crystal	system	functional	remark	ΔE<sub>B</sub>(Zn 1s, initial state) with respect to the pristine-film Zn average [eV]	initial-state ΔBE(Zn 1s) vs. the same atom without the defect [eV]
amorphous InGaZnO<sub>4</sub> quenched at 270 K/ps	Zn atom (bonded to 4 O; 3.97 Å from the defect) at interstitial H (charge -1; as a hydroxyl; nearest metals Zn at 2.5 Å, Ga at 2.8 Å, In at 2.9 Å, Zn at 3.0 Å and Ga at 3.1 Å)	r²SCAN	not checked against measurements; a learned potential made the glass; metals trap two of the electrons, and in HSE06 such forms are almost never as stable as charge +1; includes a lasting rearrangement of the glass; without the cell's charged background, about 0.2 eV higher per unit of positive charge; with the core hole its sign may differ	-0.18	-0.14